According to r²SCAN+rVV10, SrCd3Br8 [R-3m] has an in-plane (ab) hole effective mass of 3.8 mₑ and a m_h* along c of 1.3 mₑ.